Calculated properties

- orthorhombic K2 Pd3 Se4 (Fddd), temperature: 600, doping: 19: scattering in proportion to the density of states in r2SCAN with spin-orbit coupling n-type Seebeck coefficient S (10¹⁹ cm⁻³, 600 K, DOS-proportional scattering) -431 μV K⁻¹, thermoelectric power for 10¹⁹ holes/cm³ at 600 K in the DOS scattering model 450 μV K⁻¹
- HfSnO4 (P2/c), temperature: 600, bands: hse06, doping: 19: Boltzmann transport with scattering in proportion to the density of states (r2SCAN's bands fitted to HSE06's, with spin-orbit coupling) n-type Seebeck coefficient S (10¹⁹ cm⁻³, 600 K, DOS-proportional scattering) -240 μV K⁻¹, thermoelectric power for 10¹⁹ holes/cm³ at 600 K in the DOS scattering model 547 μV K⁻¹
- kesterite-type Ag2ZnGeS4, temperature: 600, bands: hse06, doping: 19: Boltzmann transport with scattering in proportion to the density of states (r2SCAN's bands fitted to HSE06's, with spin-orbit coupling) n-type Seebeck coefficient S (10¹⁹ cm⁻³, 600 K, DOS-proportional scattering) -143 μV K⁻¹, thermoelectric power for 10¹⁹ holes/cm³ at 600 K in the DOS scattering model 418 μV K⁻¹
- RbSn (I41/acd), temperature: 600, doping: 19: scattering in proportion to the density of states in r2SCAN with spin-orbit coupling n-type Seebeck coefficient S (10¹⁹ cm⁻³, 600 K, DOS-proportional scattering) -382 μV K⁻¹, thermoelectric power for 10¹⁹ holes/cm³ at 600 K in the DOS scattering model 277 μV K⁻¹
- monoclinic Cu2 S1 Se2 Zr1 (C2/m), temperature: 600, bands: hse06, doping: 19: Boltzmann transport with scattering in proportion to the density of states (r2SCAN's bands fitted to HSE06's, with spin-orbit coupling) n-type Seebeck coefficient S (10¹⁹ cm⁻³, 600 K, DOS-proportional scattering) -339 μV K⁻¹, thermoelectric power for 10¹⁹ holes/cm³ at 600 K in the DOS scattering model 286 μV K⁻¹
- tetragonal Bi1 Ga2 S4 (P4/nnc), temperature: 600, bands: hse06, doping: 19: Boltzmann transport with scattering in proportion to the density of states (r2SCAN's bands fitted to HSE06's, with spin-orbit coupling) n-type Seebeck coefficient S (10¹⁹ cm⁻³, 600 K, DOS-proportional scattering) -482 μV K⁻¹, thermoelectric power for 10¹⁹ holes/cm³ at 600 K in the DOS scattering model 481 μV K⁻¹
- K5AuI4 (I4/mmm), temperature: 600, bands: hse06, doping: 19: Boltzmann transport with scattering in proportion to the density of states (r2SCAN's bands fitted to HSE06's, with spin-orbit coupling) n-type Seebeck coefficient S (10¹⁹ cm⁻³, 600 K, DOS-proportional scattering) -380 μV K⁻¹, thermoelectric power for 10¹⁹ holes/cm³ at 600 K in the DOS scattering model 541 μV K⁻¹
- triclinic ordered GeSe0.875S0.125 (P-1), temperature: 600, bands: hse06, doping: 19: Boltzmann transport with scattering in proportion to the density of states (r2SCAN's bands fitted to HSE06's, with spin-orbit coupling) n-type Seebeck coefficient S (10¹⁹ cm⁻³, 600 K, DOS-proportional scattering) -346 μV K⁻¹, thermoelectric power for 10¹⁹ holes/cm³ at 600 K in the DOS scattering model 360 μV K⁻¹
- monoclinic As3 Ge2 Mg2 P1 (C2), temperature: 600, bands: hse06, doping: 19: Boltzmann transport with scattering in proportion to the density of states (r2SCAN's bands fitted to HSE06's, with spin-orbit coupling) n-type Seebeck coefficient S (10¹⁹ cm⁻³, 600 K, DOS-proportional scattering) -162 μV K⁻¹, thermoelectric power for 10¹⁹ holes/cm³ at 600 K in the DOS scattering model 217 μV K⁻¹
- monoclinic Cu2 In2 Mg1 S5 (Cm), temperature: 600, bands: hse06, doping: 19: Boltzmann transport with scattering in proportion to the density of states (r2SCAN's bands fitted to HSE06's, with spin-orbit coupling) n-type Seebeck coefficient S (10¹⁹ cm⁻³, 600 K, DOS-proportional scattering) -134 μV K⁻¹, thermoelectric power for 10¹⁹ holes/cm³ at 600 K in the DOS scattering model 372 μV K⁻¹
- ZnCN2 (I-42d), temperature: 600, bands: hse06, doping: 19: Boltzmann transport with scattering in proportion to the density of states (r2SCAN's bands fitted to HSE06's, with spin-orbit coupling) n-type Seebeck coefficient S (10¹⁹ cm⁻³, 600 K, DOS-proportional scattering) -307 μV K⁻¹, thermoelectric power for 10¹⁹ holes/cm³ at 600 K in the DOS scattering model 560 μV K⁻¹
- orthorhombic Cu3 Se2 Ta1 Te2 (Cmm2), temperature: 600, bands: hse06, doping: 19: Boltzmann transport with scattering in proportion to the density of states (r2SCAN's bands fitted to HSE06's, with spin-orbit coupling) n-type Seebeck coefficient S (10¹⁹ cm⁻³, 600 K, DOS-proportional scattering) -412 μV K⁻¹, thermoelectric power for 10¹⁹ holes/cm³ at 600 K in the DOS scattering model 228 μV K⁻¹